First-principles data

When the reaction O-VOCl2* + H2O → O-VCl2(OH)2* (addition across a double bond; following O-H* + VOCl3 → O-VOCl2* + HCl; the grafted V is bonded to one O of the surface) on α-cristobalite SiO$_2$(101) surface with a single-silanol density of 4.9 nm⁻² (surface supercell of 1.63 nm²) is calculated with r2SCAN+rVV10, the V-O internuclear distance across the new bond in the optimized product structure is 1.89 Å, the final-state H–O bond length (shorter of the two bonds formed) is 0.99 Å and the d(H–O) in the product (longer of the two new bonds) is 1.02 Å.